Computed values

MACE-MPA-0 (machine-learned potential) run on Zr3SSe3Te2 (P3m1), P substituting for Te (site 1 of 2), 1 in 8 (remark: doubtful: it includes the strain energy of another functional's geometry) finished: substitution energy E_sub = 0.94 eV